Calculated properties

Formula & Symmetry & Method & Remark & Minimum first-shell distance around I [angstrom] & Longest I–X distance (X = first-shell neighbor) [angstrom] \\
\hline
beta-BiI & - & r²SCAN+D3(BJ) & - & 3.110 & 3.125 \\
RbAu3PI & P3m1 & PBEsol & doubtful & 2.812 & 2.812 \\
monoclinic Mn$_{2}$PI & Cm, no. 8 & PBE & - & 2.882 & 3.378 \\
monoclinic Bi$_{4}$AsTe$_{4}$I & C2/m, no. 12 & PBE+D3(BJ) & - & 3.259 & 3.320 \\